Relaxed structures from a DFT study of B2H6 adsorbed on bare hexagonal La2O3(0001)

They can include metastable forms and reference structures, such as a clean host or a free molecule. Learned potentials proposed many of the starting structures, and made any amorphous part.

A slab (B2H6La36O54), relaxed in r2SCAN+rVV10 with the first 45 atoms held:
98
Lattice="11.7859 0 0 -5.893 10.2069 0 0 0 31" pbc="T T F"
O 1.963 1.134 5
O 5.891 1.134 5
O 9.82 1.134 5
O -0.001 4.536 5
O 3.927 4.536 5
O 7.856 4.536 5
O -1.966 7.938 5
O 1.963 7.938 5
O 5.891 7.938 5
La -0.001 2.267 5.603
La 3.928 2.267 5.603
La 7.856 2.267 5.603
La -1.965 5.67 5.603
La 1.963 5.67 5.603
La 5.892 5.67 5.603
La -3.93 9.072 5.603
La -0.001 9.072 5.603
La 3.928 9.072 5.603
O 3.926 0 7.106
O 7.855 0 7.106
O 11.784 0 7.106
O 1.962 3.402 7.106
O 5.891 3.402 7.106
O 9.819 3.402 7.106
O -0.002 6.805 7.106
O 3.926 6.805 7.106
O 7.855 6.805 7.106
La 1.96 1.131 8.585
La 5.888 1.131 8.585
La 9.817 1.131 8.585
La -0.005 4.533 8.585
La 3.924 4.533 8.585
La 7.853 4.533 8.585
La -1.969 7.936 8.585
La 1.96 7.936 8.585
La 5.888 7.936 8.585
O -0.004 2.265 9.241
O 3.924 2.265 9.241
O 7.853 2.265 9.241
O -1.968 5.668 9.241
O 1.96 5.668 9.241
O 5.889 5.668 9.241
O -3.933 9.07 9.241
O -0.004 9.07 9.241
O 3.924 9.07 9.241
O 1.96 1.125 11.033
O 5.891 1.135 11.029
O 9.814 1.135 11.029
O 0 4.535 11.019
O 3.92 4.535 11.019
O 7.853 4.53 11.034
O -1.971 7.938 11.025
O 1.96 7.93 11.028
O 5.89 7.938 11.025
La -0.005 2.269 11.684
La 3.924 2.269 11.684
La 7.853 2.264 11.692
La -1.964 5.667 11.681
La 1.96 5.662 11.677
La 5.885 5.667 11.681
La -3.933 9.065 11.684
La -0.003 9.072 11.68
La 3.923 9.072 11.68
O -1.933 3.42 13.151
O 1.96 3.389 13.156
O 5.853 3.42 13.15
O -0.011 6.807 13.162
O 3.93 6.806 13.162
O 7.852 6.799 13.166
O -1.953 10.197 13.177
O 1.959 10.184 13.151
O 5.873 10.197 13.176
La 7.853 4.557 14.648
La 1.96 7.914 14.626
La 1.96 1.13 14.667
La 5.883 1.126 14.674
La 9.823 1.127 14.674
La -0.011 4.527 14.665
La 3.931 4.527 14.665
La -1.961 7.94 14.674
La 5.881 7.94 14.674
O 7.853 2.285 15.187
O 1.96 5.658 15.249
O -0.002 2.262 15.273
O 3.922 2.262 15.272
O -1.969 5.673 15.273
O 5.888 5.673 15.273
O -3.933 9.069 15.266
O 0.017 9.063 15.288
O 3.903 9.063 15.287
H 1.959 9.824 17.094
H 6.39 0.999 17.482
H 9.31 1.005 17.48
B 6.974 0.074 17.959
B 8.73 0.078 17.958
H 0.506 9.377 18.469
H 3.416 9.383 18.467
H 7.852 0.563 18.812

A slab (B2H6La36O54), relaxed in r2SCAN+rVV10 with the first 45 atoms held:
98
Lattice="11.7859 0 0 -5.893 10.2069 0 0 0 31" pbc="T T F"
O 1.963 1.134 5
O 5.891 1.134 5
O 9.82 1.134 5
O -0.001 4.536 5
O 3.927 4.536 5
O 7.856 4.536 5
O -1.966 7.938 5
O 1.963 7.938 5
O 5.891 7.938 5
La -0.001 2.267 5.603
La 3.928 2.267 5.603
La 7.856 2.267 5.603
La -1.965 5.67 5.603
La 1.963 5.67 5.603
La 5.892 5.67 5.603
La -3.93 9.072 5.603
La -0.001 9.072 5.603
La 3.928 9.072 5.603
O 3.926 0 7.106
O 7.855 0 7.106
O 11.784 0 7.106
O 1.962 3.402 7.106
O 5.891 3.402 7.106
O 9.819 3.402 7.106
O -0.002 6.805 7.106
O 3.926 6.805 7.106
O 7.855 6.805 7.106
La 1.96 1.131 8.585
La 5.888 1.131 8.585
La 9.817 1.131 8.585
La -0.005 4.533 8.585
La 3.924 4.533 8.585
La 7.853 4.533 8.585
La -1.969 7.936 8.585
La 1.96 7.936 8.585
La 5.888 7.936 8.585
O -0.004 2.265 9.241
O 3.924 2.265 9.241
O 7.853 2.265 9.241
O -1.968 5.668 9.241
O 1.96 5.668 9.241
O 5.889 5.668 9.241
O -3.933 9.07 9.241
O -0.004 9.07 9.241
O 3.924 9.07 9.241
O 1.962 1.132 11.026
O 5.884 1.13 11.032
O 9.819 1.132 11.026
O -0.005 4.533 11.024
O 3.924 4.531 11.03
O 7.856 4.534 11.02
O -1.967 7.936 11.024
O 1.959 7.936 11.03
O 5.887 7.936 11.03
La -0.001 2.266 11.685
La 3.921 2.265 11.687
La 7.853 2.267 11.683
La -1.969 5.669 11.682
La 1.957 5.665 11.681
La 5.893 5.663 11.678
La -3.931 9.071 11.683
La -0.006 9.069 11.683
La 3.923 9.074 11.679
O 7.857 0.006 13.159
O 1.949 3.405 13.155
O 5.908 3.407 13.153
O 9.814 3.401 13.164
O -0.009 6.799 13.161
O 3.924 6.8 13.165
O 7.856 6.799 13.158
O -1.983 10.186 13.169
O 5.893 10.204 13.164
La 5.874 7.928 14.641
La 1.96 1.131 14.682
La 5.896 1.133 14.661
La 9.817 1.132 14.666
La -0.005 4.535 14.665
La 3.924 4.542 14.655
La 7.854 4.535 14.667
La -1.962 7.936 14.668
La 1.962 7.934 14.66
O 3.933 2.277 15.226
O -0.003 2.266 15.263
O 7.853 2.265 15.272
O -1.968 5.672 15.27
O 1.959 5.668 15.265
O 5.888 5.669 15.265
O -3.951 9.047 15.287
O 0.005 9.07 15.252
O 3.923 9.07 15.262
H -2.07 9.91 17.289
H 2.044 0.778 17.428
H -3.858 8.94 17.657
B -3.167 10.051 17.732
B -3.75 8.969 18.966
H -3.066 10.074 19.064
H -3.06 8.061 19.305
H -4.833 9.14 19.425

A slab (B2H6La36O54), relaxed in r2SCAN+rVV10 with the first 45 atoms held:
98
Lattice="11.7859 0 0 -5.893 10.2069 0 0 0 31" pbc="T T F"
O 1.963 1.134 5
O 5.891 1.134 5
O 9.82 1.134 5
O -0.001 4.536 5
O 3.927 4.536 5
O 7.856 4.536 5
O -1.966 7.938 5
O 1.963 7.938 5
O 5.891 7.938 5
La -0.001 2.267 5.603
La 3.928 2.267 5.603
La 7.856 2.267 5.603
La -1.965 5.67 5.603
La 1.963 5.67 5.603
La 5.892 5.67 5.603
La -3.93 9.072 5.603
La -0.001 9.072 5.603
La 3.928 9.072 5.603
O 3.926 0 7.106
O 7.855 0 7.106
O 11.784 0 7.106
O 1.962 3.402 7.106
O 5.891 3.402 7.106
O 9.819 3.402 7.106
O -0.002 6.805 7.106
O 3.926 6.805 7.106
O 7.855 6.805 7.106
La 1.96 1.131 8.585
La 5.888 1.131 8.585
La 9.817 1.131 8.585
La -0.005 4.533 8.585
La 3.924 4.533 8.585
La 7.853 4.533 8.585
La -1.969 7.936 8.585
La 1.96 7.936 8.585
La 5.888 7.936 8.585
O -0.004 2.265 9.241
O 3.924 2.265 9.241
O 7.853 2.265 9.241
O -1.968 5.668 9.241
O 1.96 5.668 9.241
O 5.889 5.668 9.241
O -3.933 9.07 9.241
O -0.004 9.07 9.241
O 3.924 9.07 9.241
O 1.962 1.132 11.021
O 5.887 1.131 11.024
O 9.817 1.129 11.03
O -0.006 4.533 11.03
O 3.926 4.534 11.023
O 7.852 4.534 11.029
O -1.967 7.937 11.026
O 1.962 7.937 11.026
O 5.884 7.935 11.032
La 0 2.261 11.678
La 3.924 2.266 11.682
La 7.85 2.263 11.681
La -1.97 5.672 11.679
La 1.962 5.668 11.683
La 5.887 5.666 11.683
La -3.933 9.072 11.683
La -0.002 9.07 11.685
La 3.921 9.07 11.687
O 0.014 0.004 13.153
O 3.921 -0.001 13.165
O 7.842 0.002 13.156
O 1.964 3.396 13.158
O 5.883 3.397 13.161
O 9.817 3.398 13.166
O -3.929 6.81 13.159
O -0.001 6.802 13.163
O 3.91 6.784 13.169
La -0.02 4.526 14.64
La 1.961 1.132 14.667
La 5.888 1.132 14.665
La 9.817 1.139 14.655
La 3.931 4.533 14.668
La 7.855 4.532 14.66
La -1.969 7.937 14.666
La 1.96 7.936 14.683
La 5.895 7.937 14.661
O 3.932 9.082 15.228
O -0.005 2.267 15.265
O 3.925 2.27 15.27
O 7.852 2.266 15.265
O 1.941 5.644 15.284
O -1.97 5.668 15.262
O 5.898 5.667 15.251
O -3.933 9.07 15.272
O -0.003 9.071 15.264
H 3.824 6.495 17.283
H 2.047 7.57 17.433
H 2.035 5.523 17.647
B 2.728 6.633 17.729
B 2.147 5.542 18.956
H 2.831 6.646 19.061
H 2.837 4.632 19.286
H 1.065 5.711 19.419

A slab (B2H6La36O54), relaxed in r2SCAN+rVV10 with the first 45 atoms held:
98
Lattice="11.7859 0 0 -5.893 10.2069 0 0 0 31" pbc="T T F"
O 1.963 1.134 5
O 5.891 1.134 5
O 9.82 1.134 5
O -0.001 4.536 5
O 3.927 4.536 5
O 7.856 4.536 5
O -1.966 7.938 5
O 1.963 7.938 5
O 5.891 7.938 5
La -0.001 2.267 5.603
La 3.928 2.267 5.603
La 7.856 2.267 5.603
La -1.965 5.67 5.603
La 1.963 5.67 5.603
La 5.892 5.67 5.603
La -3.93 9.072 5.603
La -0.001 9.072 5.603
La 3.928 9.072 5.603
O 3.926 0 7.106
O 7.855 0 7.106
O 11.784 0 7.106
O 1.962 3.402 7.106
O 5.891 3.402 7.106
O 9.819 3.402 7.106
O -0.002 6.805 7.106
O 3.926 6.805 7.106
O 7.855 6.805 7.106
La 1.96 1.131 8.585
La 5.888 1.131 8.585
La 9.817 1.131 8.585
La -0.005 4.533 8.585
La 3.924 4.533 8.585
La 7.853 4.533 8.585
La -1.969 7.936 8.585
La 1.96 7.936 8.585
La 5.888 7.936 8.585
O -0.004 2.265 9.241
O 3.924 2.265 9.241
O 7.853 2.265 9.241
O -1.968 5.668 9.241
O 1.96 5.668 9.241
O 5.889 5.668 9.241
O -3.933 9.07 9.241
O -0.004 9.07 9.241
O 3.924 9.07 9.241
O 1.961 1.131 11.026
O 5.886 1.13 11.031
O 9.818 1.133 11.022
O -0.004 4.533 11.026
O 3.923 4.532 11.029
O 7.855 4.533 11.021
O -1.968 7.937 11.025
O 1.958 7.935 11.03
O 5.888 7.935 11.031
La -0.004 2.264 11.684
La 3.922 2.264 11.684
La 7.854 2.266 11.682
La -1.969 5.669 11.684
La 1.958 5.666 11.681
La 5.893 5.664 11.679
La -3.931 9.071 11.685
La -0.007 9.069 11.684
La 3.923 9.075 11.679
O 7.863 0.005 13.157
O 11.774 0.004 13.158
O 1.957 3.397 13.163
O 5.899 3.403 13.157
O 9.817 3.402 13.164
O -0.01 6.798 13.163
O 3.924 6.801 13.165
O 7.857 6.792 13.158
O -1.98 10.196 13.163
La 5.874 7.927 14.64
La 1.962 1.139 14.675
La 5.897 1.136 14.655
La 9.819 1.131 14.667
La -0.005 4.535 14.667
La 3.925 4.536 14.659
La 7.855 4.536 14.667
La -1.963 7.936 14.675
La 1.964 7.934 14.659
O 3.933 2.269 15.247
O 0.005 9.074 15.245
O -0.002 2.266 15.267
O 7.855 2.267 15.269
O -1.967 5.671 15.273
O 1.96 5.668 15.264
O 5.887 5.667 15.265
O -3.956 9.057 15.265
O 3.923 9.068 15.266
H -3.762 9.275 17.486
H 2.522 1.051 17.576
H -1.793 8.828 17.599
B 2.167 0.132 18.253
B -2.781 8.887 18.269
H 1.182 0.203 18.914
H -3.125 7.97 18.942
H -2.721 9.97 19.021

A slab (B2H6La36O54), relaxed in r2SCAN+rVV10 with the first 45 atoms held:
98
Lattice="11.7859 0 0 -5.893 10.2069 0 0 0 31" pbc="T T F"
O 1.963 1.134 5
O 5.891 1.134 5
O 9.82 1.134 5
O -0.001 4.536 5
O 3.927 4.536 5
O 7.856 4.536 5
O -1.966 7.938 5
O 1.963 7.938 5
O 5.891 7.938 5
La -0.001 2.267 5.603
La 3.928 2.267 5.603
La 7.856 2.267 5.603
La -1.965 5.67 5.603
La 1.963 5.67 5.603
La 5.892 5.67 5.603
La -3.93 9.072 5.603
La -0.001 9.072 5.603
La 3.928 9.072 5.603
O 3.926 0 7.106
O 7.855 0 7.106
O 11.784 0 7.106
O 1.962 3.402 7.106
O 5.891 3.402 7.106
O 9.819 3.402 7.106
O -0.002 6.805 7.106
O 3.926 6.805 7.106
O 7.855 6.805 7.106
La 1.96 1.131 8.585
La 5.888 1.131 8.585
La 9.817 1.131 8.585
La -0.005 4.533 8.585
La 3.924 4.533 8.585
La 7.853 4.533 8.585
La -1.969 7.936 8.585
La 1.96 7.936 8.585
La 5.888 7.936 8.585
O -0.004 2.265 9.241
O 3.924 2.265 9.241
O 7.853 2.265 9.241
O -1.968 5.668 9.241
O 1.96 5.668 9.241
O 5.889 5.668 9.241
O -3.933 9.07 9.241
O -0.004 9.07 9.241
O 3.924 9.07 9.241
O 1.97 1.126 11.017
O 5.89 1.13 11.035
O 9.811 1.126 11.014
O -0.013 4.541 11.03
O 3.913 4.525 11.024
O 7.874 4.527 11.036
O 1.963 7.94 11.034
O 5.878 7.949 11.004
O -1.965 7.937 11.054
La -0.002 2.259 11.695
La 3.918 2.27 11.673
La 7.862 2.264 11.679
La -1.968 5.667 11.697
La 1.958 5.663 11.687
La 5.89 5.675 11.686
La -3.958 9.066 11.676
La 0.007 9.069 11.673
La 3.934 9.074 11.683
O 0.034 6.808 13.147
O 3.956 6.772 13.142
O 7.759 6.819 13.114
O -0.002 0.027 13.156
O 3.909 0.028 13.186
O 7.871 0.028 13.168
O -1.907 3.326 13.202
O 1.926 3.35 13.181
O 5.897 3.427 13.168
La 1.95 7.926 14.639
La -1.96 7.976 14.609
La 2.067 1.087 14.661
La 5.892 1.135 14.653
La 9.736 1.091 14.676
La 3.933 4.54 14.667
La 7.826 4.527 14.685
La -0.031 4.602 14.698
La 5.894 7.923 14.67
O -2.006 5.734 15.074
O 7.824 2.258 15.249
O 1.964 5.673 15.208
O -3.916 9.048 15.225
O 3.905 9.038 15.198
O 0.002 9.077 15.234
O 3.953 2.274 15.267
O 5.888 5.663 15.296
O 0.044 2.225 15.376
B -0.016 1.774 16.729
H -1.646 3.594 16.807
H 10.8 1.064 16.998
H 1.021 1.217 17.108
H 0.091 4.569 17.244
B -0.733 3.739 17.59
H 0.012 2.681 17.71
H -1.082 3.872 18.729
